A15 Nb3Sn (space group Pm-3n), Sb substituting for Nb, 1 in 24 by DFT (r2SCAN) => electronic DOS in a window of about ±0.4 eV centered on the Fermi energy 0.856 states/eV per atom
In$_{2}$AlN$_{3}$ (11-20) (space group No. 164), 4.7-Å-thick slab by PET-OMat-S (machine-learned potential) => specific surface energy 1.60 J m-2
La$_{3}$GaSi (0 1 0) (space group No. 11), 7.3-Å-thick slab by DFT (r2SCAN) => electron work function 3.31 eV
CaMnF6 (space group R-3), neutral Mn interstitial, 32-atom cell by DD-RSH-CAM => calculated ε(lowest unoccupied) − ε(highest occupied) 3.558 eV, net spin magnetic moment per cell 19 μB, maximum spin magnetic moment on a single atom 4.437 μB
TaWMo$_{2}$Ge$_{4}$Si$_{4}$ (space group No. 44) by PET-OMAD-S (machine-learned potential) => Hill shear modulus 136.6 GPa, Hill-averaged Young's modulus 328.0 GPa, highest phonon frequency at q = 0 for the cell used in the calculation 356.7 cm-1, enthalpy of mixing ΔH$_{mix}$ from the Amm2 end members WMoGe$_{2}$Si$_{2}$ and TaMoGe$_{2}$Si$_{2}$ -1.202 meV per atom, isotropic Poisson ratio (VRH) 0.201, polycrystalline longitudinal elastic wave velocity v$_{l}$ 6.278 km/s
HfNi4Si2 (space group P42/mnm) by hybrid DFT (HSE06) => electronic DOS in a window of about ±0.4 eV centered on the Fermi energy 0.505 states/eV per atom
MnPd5Bi (space group P4/mmm), neutral Mn-on-Bi antisite, 28-atom cell by DFT (PBEsol) => average outward relaxation of the first-neighbor shell around the defect -0.059 Å, largest displacement of a host atom 0.061 Å
InAl$_{5}$As$_{6}$ (space group No. 5), neutral As-on-In antisite defect ($\mathrm{As_{In}}$), 48-atom cell, μ$_{i}$ = μ$_{i}$(pure element) by MACE-MPA-0+D3(BJ) (machine-learned potential) => E$_{form}$ 1.13 eV
ordered CdSiP$_{0.5}$As$_{1.5}$ (space group No. 5), substitutional Ag on the Cd site ($\mathrm{Ag_{Cd}}$), 1 of 8 replaced by DFT (r2SCAN) => lattice constant a 12.14 Å, b-axis lattice constant 5.899 Å, unit-cell parameter c 5.855 Å, doped-site bond distance d$_{avg}$, averaged over the 4 nearest neighbours 2.566 Å, change in average atomic volume -0.581 %
Pt$_{4}$Zn$_{3}$Ga (space group No. 69) by optPBE-vdW => electronic DOS in a window of about ±0.4 eV centered on the Fermi energy 0.215 states/eV per atom
SrCaTe4 (space group P4/nbm) by DFT (r2SCAN) => heat of formation -1.28 eV atom⁻¹
La$_{2}$IrAg (10-10) (space group No. 166), 12.1-Å-thick slab by hybrid DFT (HSE06) => calculated electronic band gap 0.00 eV
TaSi$_{6}$C$_{7}$ (space group No. 160), substitutional Ge on the C site ($\mathrm{Ge_{C}}$) (site 7 of 7), with 14.3% germanium by DFT (r2SCAN) => lattice constant a 3.168 Å, unit-cell parameter c 57.89 Å, doped-site bond distance d$_{avg}$, averaged over the 4 nearest neighbours 2.328 Å, change in average atomic volume 9.993 %
Zr$_{2}$Pt$_{3}$PdSi$_{4}$ (space group No. 115), neutral Pd self-interstitial ($\mathrm{Pd_{i}}$), 40-atom cell, μ$_{i}$ = μ$_{i}$(pure element) by r2SCAN+rVV10 => E$_{form}$ 2.32 eV
SrAuAs (11-20) (space group No. 194), 8.9-Å-thick slab by DFT (LDA) => IP 3.86 eV
Sc$_{4}$Au$_{3}$Sn (10-10) (space group No. 166), 4.2-Å-thick slab by DFT (r2SCAN) => specific surface energy 1.28 J m-2